Simulation summary

When Yb2ZnSe4 in Fd-3m is calculated with r2SCAN+rVV10, the E_form is -1.53 eV per atom.

We ran r2SCAN+rVV10 shifted to the HSE06 gap on BaMg2As2 in I4/mmm and found that its ordinary refractive index at 589 nm is 3.35 and its refractive index for 589 nm light polarised parallel to the c-axis is 3.74.

When Y4PtAu3 in No. 25 is calculated with DFT-r2SCAN, the n(Y 4d) per atom summed over filled states is 2.1, the occupied Y 4d band center relative to the Fermi level is -2.48 eV, the n(Pt 5d) per atom summed over filled states is 9.0, the occupied Pt 5d band center relative to the Fermi level is -3.37 eV, the n(Au 5d) per atom summed over filled states is 9.6 and the occupied Au 5d band center relative to the Fermi level is -5.24 eV.

We ran r2SCAN+rVV10 on RbKMg2Bi2 in No. 99 and found that its density of states effective mass for electrons is 0.10 m_e, its effective density of states in the conduction band at room temperature is 8.1e+17 cm⁻³, its energy distance from the lowest conduction band to the next is 0.51 eV, its mh is 0.54 m_e, its hole density-of-states effective mass is 2.3 m_e and its effective density of states for holes at room temperature is 9e+19 cm⁻³.

We ran DFT-r2SCAN on Cu2Ag3Au2 in Cmmm and found that its Cu 3d PDOS at EF (states/eV/Cu atom) is 0.089, its Ag 4d PDOS at EF (states/eV/Ag atom) is 0.036 and its Au 5d PDOS at EF (states/eV/Au atom) is 0.089.

We ran DFT-HSE06 on SrN2 (strontium diazenide) in No. 15 and found that its computed energy band gap is 0.00 eV.

When DyCu4Au in No. 216 is calculated with DFT-r2SCAN, the L* (CIELAB colour) is 76, the CIELAB red-green coordinate a* is -9, the CIELAB b* is -6 and the C* is 11.

When Ba5Mg in No. 123 is calculated with DFT-r2SCAN, the volume is 59.5 Å^3/atom.

We ran DFT-r2SCAN on MgPd3Au in No. 15 and found that its nearest-neighbour Mg–Pd distance is 2.77 Å and its nearest-neighbour Pd–Au distance is 2.77 Å.

We ran DFT-r2SCAN on Pd4AgZn5 in No. 123 and found that its rigidity modulus is 45.9 GPa, its tensile modulus is 124 GPa, its ν is 0.36, its density ρ is 10 g/cm^3, its bulk modulus of elasticity is 143 GPa and its A^U is 2.4.

When L12 Pt3Al is calculated with DFT-r2SCAN, the Bader partial charge averaged over Pt sites is -0.72 e and the Bader partial charge averaged over Al sites is 2.17 e.

When Rh8Zn5B4 in No. 65 is calculated with DFT-r2SCAN, the resistivity–mean free path product along the worst axis is 36.0 ×10⁻¹⁶ Ω m².